B2 AgCd by MACE-MPA-0 (machine-learned potential) (remark: without LO-TO splitting) → highest Γ-point phonon frequency 121 cm⁻¹